According to LAK + Boltzmann transport with a constant mean free path, ZrMoGe (Pnma) (after r2SCAN structural relaxation, unit cell with b < a < c) (remark: not checked against measurements) has a transverse orbital magnetoresistance Δρ/ρ at Bλ = 100 T nm (averaged over three axes) of 3.2 %, a transverse orbital magnetoresistance Δρ/ρ at Bλ = 1000 T nm (averaged over three axes) of 82 %, a longitudinal Lorentz-force magnetoresistance Δρ/ρ0 (three-axis mean, B × mean free path = 100 T nm) of 1.3 % and a longitudinal Lorentz-force magnetoresistance Δρ/ρ0 (three-axis mean, B × mean free path = 1000 T nm) of 27 %.
At the ωB97M-V/SMD//B3LYP-D4 level, the aqueous cleavage of the Si-C bond of Si(OH)3-CH2NH2 (a cluster model of a low-k film, as made or after a plasma) by acid hydrolysis with H3O⁺ (with 3 extra explicit water molecules and 1 M etchant, via an associative route other than the lowest route identified) (remark: this method missed its lab check) shows a Gibbs free energy of activation ΔG‡ at 25 °C for the greatest climb from the reactants or any previously reached minimum of 162.1 kJ/mol.
According to DFT-r2SCAN, an O atom (bonded to 3 In and 1 Zn; 2.86 Å from the defect) at interstitial H (charge -1; as a hydroxyl; nearest metals In at 2.6 Å, In at 2.7 Å, In at 2.8 Å, In at 2.9 Å and In at 2.9 Å) in a-InZnO (In:Zn = 5:1) (remark: such values missed their lab check; a learned potential made the glass; it may ionize in a larger cell; metals trap two of the electrons, and in HSE06 such forms are almost never as stable as charge +1; includes a lasting rearrangement of the glass) has an electric quadrupole coupling constant C_Q of the O-17 nucleus of 2.63 MHz and a quadrupolar asymmetry parameter ηQ of 0.26.
According to optB88-vdW//r²SCAN+rVV10, the reaction HfCp2Cl2 → Hf(C5H5)Cl2* + C5H5* (HfCp2Cl2 = dichlorobis(cyclopentadienyl)hafnium) on bare Ru(0001) (1.01 nm² cell) (remark: not checked against measurements) has a ΔE, separated reactants → adsorbed products of -3.36 eV.
At the DFT-HSE06 level, the C self-interstitial next to an interstitial O atom in 4H-SiC (P63mc) (minimum-energy configuration at every charge state) (remark: not checked against measurements) shows an Ω_rel for q = +2 with EF at the valence-band maximum of 17.8 Å3, a relaxation volume ΔV_rel of the +2 charge state, Fermi energy at the conduction band edge of 18.5 Å3, a slope of defect formation energy vs. (001) biaxial tensile strain, charge state +2, Fermi level at VBM of -321 meV/%, a rate of change of the formation energy with uniaxial-stress tensile strain along [100], q = +2, Fermi energy at the valence band edge, lowest value over orientations of -167 meV/% and a formation energy change per unit tensile strain under [100] uniaxial stress, highest value over orientations, q = +2, EF at the valence band maximum of -47 meV/%.
At the rev-vdW-DF2 with spin-orbit coupling level, an AbC BcA-stacked parallel PtSe2-on-SnS2 heterobilayer (bottom-up stacking notation, uppercase anions, strained into a commensurate 1×1 cell) (remark: not checked against measurements) shows a calculated band gap of 0.24 eV.
According to DFT-r2SCAN, interstitial oxygen at the coincidence boundary between the (110) face of tetragonal MoSi2 and the Ti-terminated TiN(111) surface (1 solute per 0.71 nm², 4:9 surface unit cell match, twist angle 0.1°, TiN strain 0.9% and 0.6%) (remark: this method missed its lab check; an idealized interface, with no sites tried inside the TiN; the conductor would break within itself first) has a Δ(2γ_int) per solute atom in the Rice-Wang model, solute on the MoSi2 fracture surface (negative = embrittling) of -0.82 eV and a change in ideal work of separation per unit area on solute segregation, solute remaining on the MoSi2 surface of -0.19 J m-2.
At the LAK on r²SCAN geometries level, an O atom (bonded to 2 In, 1 Ga and 1 Zn; 3.60 Å from the defect) at interstitial H (charge -1; as a hydroxyl; nearest metals Zn at 2.4 Å, Zn at 2.4 Å, In at 2.5 Å, Ga at 2.6 Å and In at 2.6 Å) in non-crystalline InGaZnO4 formed by cooling at 270 kelvin per picosecond (remark: such values missed their lab check; a learned potential made the glass; metals trap two of the electrons, and in HSE06 such forms are almost never as stable as charge +1) shows an electric quadrupole coupling constant C_Q of the O-17 nucleus of -3.33 MHz.